Calculated properties

compound, space group, method, result
Cu2CdF8, I422, DFT (r2SCAN), shortest Cu–F bond length 1.76 angstrom; shortest Cd–F bond length 2.32 angstrom
Yb5Ge3, P6_3/mcm, DFT (r2SCAN), shortest Yb–Ge bond length 2.89 angstrom
NiRhPd4, C2/m, DFT (r2SCAN), shortest Ni–Pd bond length 2.64 angstrom; shortest Rh–Pd bond length 2.68 angstrom
C10H12N4O, P2/c, r2SCAN+rVV10, shortest H–O bond length 0.99 angstrom; shortest H–N bond length 1.03 angstrom; shortest C–H bond length 1.08 angstrom; shortest C–N bond length 1.30 angstrom
C7H7CuINO, P2_12_12_1, r2SCAN+rVV10, shortest H–C bond length 1.08 angstrom; shortest C–O bond length 1.22 angstrom; shortest N–C bond length 1.34 angstrom; distance between nearest carbon atoms 1.38 angstrom; shortest N–Cu bond length 2.00 angstrom; shortest Cu–I bond length 2.62 angstrom
Sc11Pd4Al9, Cmmm, DFT (r2SCAN), shortest Sc–Pd bond length 2.66 angstrom; distance between nearest aluminum atoms 2.78 angstrom; shortest Pd–Al bond length 2.79 angstrom; shortest Sc–Al bond length 2.93 angstrom
Zr3Pt4Sb4, I-42m, DFT (r2SCAN), shortest Zr–Pt bond length 2.68 angstrom; shortest Pt–Sb bond length 2.72 angstrom
HgAu2Se2, C2/m, r2SCAN+rVV10, shortest Au–Se bond length 2.42 angstrom; shortest Hg–Se bond length 2.51 angstrom
CuIr5S8, F-43m, DFT (r2SCAN), shortest Cu–S bond length 2.30 angstrom; shortest Ir–S bond length 2.31 angstrom
V2MoB6, P6/mmm, DFT (r2SCAN), distance between nearest boron atoms 1.70 angstrom; shortest V–B bond length 2.32 angstrom; shortest Mo–B bond length 2.34 angstrom
In3ZrCl7, Cm, r2SCAN+rVV10, shortest Zr–Cl bond length 2.46 angstrom; shortest In–Cl bond length 2.74 angstrom
La8In, C2/m, DFT (r2SCAN), distance between nearest lanthanum atoms 3.34 angstrom; shortest La–In bond length 3.48 angstrom